With PBEsol + dilute-defect thermodynamics, we obtain for Pd₂Si (palladium silicide) in P-62m (Si-rich by 0.2 at.%) (remark: the same calculation in r2SCAN missed its lab check on diffusion in compounds; a lower path may exist; may not be converged with the cell's size; the crystal distorts easily, so it may depend on the cell) an apparent basal-plane diffusion activation energy at 300 °C, Pd antisite–vacancy complex mechanism, formation plus migration of 7.13 eV.